Calculations on one Ni atom on free-standing monolayer 1H-MoS2 with two S vacancies, one in each face and as close as they can be with RPBE on r²SCAN+rVV10 geometries (remark: not checked against measurements; the top is a crossing of two electronic states; assumes that the spin changes freely) yield a barrier to cross the sheet from its landing position of 2.50 eV. With LDA, we obtain for Hf₀.₅Zr₀.₅O₂ in the tetragonal P42/nmc structure with La replacing 3.12% of the cations and F replacing 1.56% of the anions (relaxed lattice parameters and positions (zero stress), one Zr₁₆Hf₁₅LaO₆₃F SQS, no configurational averaging) (remark: the same calculation in r2SCAN+rVV10 missed its lab check; functionals disagree widely) an average clamped static dielectric constant of 46.7, a lowest principal static dielectric constant at constant strain of 20.4, an intermediate principal component of the static permittivity tensor (clamped) of 58.5 and a largest eigenvalue of the static dielectric tensor at fixed strain of 61.1. With HSE06 on r²SCAN geometries, we obtain for an O atom (bonded to 3 In at 2.08 to 2.12 Å) in underdense amorphous InGaZnO₄ of density 4.75 g/cm³ (quenched structure 7, no defects) (remark: such values missed their lab check; a learned potential made the glass) a C_Q(¹⁷O) of 5.15 MHz. Calculations on a pair of neutral F and Cs atoms in vacuum (lowest-energy state found, zero impact parameter, as a function of c.m. collision energy) with scalar-relativistic Hartree-Fock (remark: not checked against measurements) yield a r_min(E = 1000 eV) of 0.4941 angstrom and a r_min(E = 3000 eV) of 0.3258 angstrom. Calculations on the band of the symmetric Si-H stretch of SiH2 bonded to Ge and Si (one mode per cell) at the reacting site after the step Si2H6(g) → Si2H5* + H* (at the two atoms of one dimer (bare Si and bare Ge)) on otherwise H-covered Si(001)-2×1 (2.4 nm² cell) with r²SCAN+rVV10 (remark: the product may have lower forms) yield an avg. bond length (stretching bonds) of 1.489 angstrom and a longitudinal Cartesian force constant between the bonded atoms of 16.3 eV/Å². With harmonic transition-state theory on r²SCAN+rVV10//rev-vdW-DF2, we obtain for on Rh(111), the step Rh(cyclo-CH₂CH₂CHCHCH₂CHCHCH)(a) → Rh(a) + cyclo-CH₂CH₂CHCHCH₂CHCHCH(a) (remark: the same calculation in rev-vdW-DF2 missed its lab check on barriers; a much lower path may exist; DFT didn't follow the whole path; the slab's lower magnetic state isn't used) a log10 of the forward rate constant in s⁻¹ at 200 °C of 2.8, a log10 of the forward rate constant in s⁻¹ at 300 °C of 4.4, a log10 of the forward rate constant in s⁻¹ at 400 °C of 5.5 and a log₁₀(k_−1/s⁻¹), reverse step, per site with θ = 1 for each reacting adsorbate, T = 300 °C of 4.3. With r²SCAN+rVV10, we obtain for the reaction Si-H* + MoO2Cl2 → Si-Cl* + MoHO2Cl on 4H-SiC(0001), with one H on each top Si atom (0.98 nm² cell) (remark: on the hexagonally stacked one of this polytype's two terraces) a d(Si–Cl) of the new bond in the product of 2.07 angstrom. Calculations on the gas-phase dissociation Zr(CF3)(OMe)3⁻ → Zr(CF3)(OMe)2⁻ (rearranged) + OCH3 with ωB97M-V//ωB97X-D3(BJ) (remark: not checked against measurements) yield a 0 K dissociation energy of 2.19 eV. With GGA-PBEsol, we obtain for tetragonal (P42/nmc) HfO₂ co-doped with 6.25 at.% Gd and 6.25 at.% Ta (cation basis) (relaxed lattice parameters and positions (zero stress), one Hf₂₈Gd₂Ta₂O₆₄ SQS, no configurational averaging) (remark: not checked against measurements; the tetragonal cell is distorted, and is tetragonal only on average) a ⟨ε_∞⟩ of 5.19. With PBE0-D3(BJ)//ωB97X-D3(BJ), we obtain for the dissociation of gaseous Re(OH)₂ into Re(OH) and OH (remark: not checked against measurements; a ground state's spin is unsure) an energy required to break the bond at T = 0 K of 4.53 eV. Calculations on the initial uptake of SiH4 with no inhibitor on pristine p(2×2) Si(100) with tilted dimers versus an amorphous SiO₂ surface with a coverage of 4.1 OH per nm² (precursor pressure at the surface 10 Pa) with transition-state theory on optB88-vdW//r²SCAN+rVV10 (no better than guessing on published processes) (remark: r2SCAN+rVV10 missed its lab check on sticking probabilities; first steps on ideal surfaces, not a film's selectivity; one patch of a glass that a learned potential made; the slab has a lower form; this approach missed its lab check on selectivity) yield a log₁₀ of the uptake rate on bare Si relative to that on SiO₂ (T = 400 °C) of 8.6 and a log₁₀ of the uptake rate on bare Si relative to that on SiO₂ (T = 500 °C) of 7.5. Calculations on the aqueous oxidation of the Ge-Ge bond of Ge(GeH3)3-GeH3 (a cluster model of germanium) by HO2⁻ (3 further explicit waters, etchant at 1 mol/L, multistep oxidation) with LC-ωPBE-D3(BJ)/SMD//B3LYP-D4 (remark: this method missed its lab check; the change with temperature is unreliable; ωB97M-V's barriers for Ge and SiGe are far above those from measured etch rates) yield a per-bond log10 TST rate (rate in s⁻¹) for 1 M etchant at T = 80 °C of -10.4. With r²SCAN, we obtain for Pca2₁ HfO₂ with 18.8% Sb on cation sites, compensated by vacancies on 4.69% of O sites (at zero stress, single quasirandom Hf₂₆Sb₆O₆₁ supercell without domain walls, tensor axes: 1 long axis, 3 along P (P = 0 in fluorite)) (remark: not checked against measurements) a C11 of 251 GPa, a C22 of 277 GPa, a C33 of 302 GPa, a C23 of 93 GPa, a C13 of 64 GPa and a C12 of 90 GPa. With HSE06 on r²SCAN geometries, we obtain for a Ga atom (bonded to 5 O; 2.45 Å from the defect) at interstitial H (charge -1; as a hydroxyl; nearest metals Zn at 2.3 Å, Ga at 2.4 Å, Zn at 2.9 Å, In at 2.9 Å and Ga at 3.0 Å) in amorphous 1:2:1 indium-gallium-zinc oxide (remark: such values missed their lab check; a learned potential made the glass; metals trap two of the electrons, and in HSE06 such forms are almost never as stable as charge +1; includes a lasting rearrangement of the glass) a C_Q (e²qQ/h) of ⁷¹Ga of -14.0 MHz. With r²SCAN, we obtain for an In atom (bonded to 5 O at 2.06 to 2.34 Å) in amorphous indium zinc oxide with an atomic In:Zn ratio of 5:1 (quenched structure 2, no defects) (remark: such values missed their lab check, which had only other elements; a learned potential made the glass; the sign means little, as η is near 1) an indium-115 quadrupolar coupling C_Q of -220 MHz and an electric-field-gradient (EFG) asymmetry η of 0.96. Calculations on Ni_Al in ordered Ga₀.₁₂₅Al₀.₈₇₅N [Cm] (ordered alloy, 2a site coordinated by 4 N at an average distance of 1.90 Å, under the growth conditions most favorable for this defect, Δμ_Ni = -0.66 eV and Δμ_Al = -2.23 eV relative to the elemental phases) with r²SCAN with HSE06 band edges (remark: the defect may not keep this charge in a larger cell; an unsure finite-size correction; not checked against measurements) yield a defect formation energy of the +3 charge state for E_F at the valence band edge of 3.18 eV.